First-principles data

We ran r²SCAN on a (21-31) slab of AsCoMn (space group P-62m) and found that its surface energy is 1.17 J/m².

We ran r2SCAN+rVV10 on a (102) slab of BrSb (space group P21/m) and found that its surface energy is 0.16 J/m².